DFT results

r2SCAN+rVV10//rev-vdW-DF2 run on the reaction SiI* + H* → HI* + Si* on Si-terminated tetragonal MoSi2(112) precovered with 7.3 Si per nm², 1.24 nm² cell (remark: the same calculation in rev-vdW-DF2 missed its lab check on clean surfaces' barriers; the search may have missed a lower arrangement of the layer; only an estimate, as no saddle converged; the clean surface's value is doubtful) finished: energy of the transition state less that on the clean surface, both relative to the gas = 1.37 eV
LAK run on interstitial N in a stack of orthorhombic Hf0.5Zr0.5O2 between TiN(111) electrodes, 1.4 Å from the electrode's outer plane at interface 1, 6.3×10¹³ per cm² (remark: one site in one model; far spins add noise; not checked against measurements) finished: formation energy at the electrode's Fermi level (against N2 molecules) = -3.91 eV
r2SCAN on r2SCAN+rVV10 geometries run on β-Si3N4 (0001) with surface densities of 6.0 nm⁻² for NH2 and 6.0 nm⁻² for NH, Ti atom (in C9H21O3Ti; bonded to 3 O, and to N of the surface) of the adsorbed product of the step N-H* + Ti(OiPr)4 → N-Ti(OiPr)3* + iPrOH, adsorbed at an areal density of 0.67/nm² (remark: the product may have lower forms; less sure, as electrons probably drifted into a level that the hole pulls down) finished: Bader charge of Ti (with the core hole, counting its charge) = 1.95 e, adsorbate's gain of Bader electrons with the core hole (which overstates the charge transfer) = 0.48
rev-vdW-DF2 run on the reaction SiHBr* → SiBr* + H* on Si-terminated Mo3Si(110) finished: Si-H distance in the transition state (breaking bond) = 2.38 Å, magnitude of the transition state's imaginary frequency (rigid slab) = 457 cm-1, net Bader charge on the adsorbate in the transition state = -0.38 e, zero-point correction to the forward barrier = -0.06 eV
r²SCAN run on N vacancy in the near-interface region of a SiO2/Si3N4 heterostructure, a-Si3N4 side, 5.0 Å from interface 2, site with 3 Si nearest neighbors (remark: one site in one model; the same calculation in HSE06 missed its lab check) finished: effective correlation energy U (charge 0) = -0.93 eV
ωB97X-D3(BJ) run on gaseous GaOI⁻, doublet, anion of: iodooxogallium finished: zero-point energy = 0.067 eV
BEEF-vdW on rescaled rev-vdW-DF2 geometries run on single Br dopant replacing a host atom 3.0 Å under the Ru(10-10) surface (remark: the same calculation in rev-vdW-DF2 missed its lab check on pure metals) finished: substitution energy (Br taken from gaseous HBr minus ½ H2, Ru returned to solid Ru) = 4.41 eV, segregation energy (from the like site 4.6 Å deep, negative if this site is favored) = -0.03 eV
harmonic transition-state theory on r2SCAN+rVV10//rev-vdW-DF2 run on reaction SiClI2* → SiClI* + I* on Si-terminated ZrSi2(021) (axes c < a < b) (remark: the same calculation in rev-vdW-DF2 missed its lab check on barriers) finished: log10 of the forward rate constant in s⁻¹ (200 °C) = 9.1, log10 of the forward rate constant in s⁻¹ (300 °C) = 9.7, log10 of the forward rate constant in s⁻¹ (400 °C) = 10.2, log10 of the backward rate constant in s⁻¹ (300 °C, per site at unit coverages) = 0.5